Computed values

Formula; Case; Functional; Remark; Segregation energy at the most stable site, relative to the most stable site in bulk Rh (negative = bound) [eV]
Al at the Σ3 (112)[1-10] symmetric tilt grain boundary in fcc Rh; 1.41 solute atoms per nm²; r2SCAN meta-GGA; this method missed its lab check; -0.09